Simulation summary

Ag₂CuFeO₈P₂ (P4̄), at the lattice parameters of Ag₂FeCuAs₂O₈ by r2SCAN → electronic density of states near the Fermi level (within about 0.4 eV) 0.186 states/eV per atom, spin polarisation near the Fermi level -99.94 %, G$_{VRH}$ 24.63 GPa, Young's modulus (Voigt–Reuss–Hill average) 62.94 GPa, single-crystal elastic constant C11 131.6 GPa, single-crystal elastic constant C12 50.10 GPa
Sc$_7$Ni$_2$Te$_2$ (#44), [100] axis strained uniaxially by -1.5% by r2SCAN → longest Ni–X distance (X = first-shell neighbor) 3.033 Å, strain averaged over the two transverse directions 0.444 %
Ti$_3$W$_2$ (#166) by r2SCAN → ΔH$_f$ 0.00 eV atom⁻¹
hafnium disulfide (#194), in the TiS$_2$ lattice by rev-vdW-DF2 → electronic density of states near the Fermi level (within about 0.2 eV) 0.138 states/eV per atom
Co5Fe3 (Cmmm) by LDA → incompressibility 255 GPa
Fe7InN2 (Fm-3m), +0.75% biaxial strain in the (001) plane by r2SCAN (remark: doubtful) → magnetic moment per atom 1.72 μB per atom
Mg$_6$SnAl (#123), ε$_{biax}$ = +0.5% in the (100) plane by vdW-DF2 → average volume per atom 22.9 Å3/atom
AuAlSiO$_4$ (#82) by HSEsol → average volume per atom 13.3 Å3/atom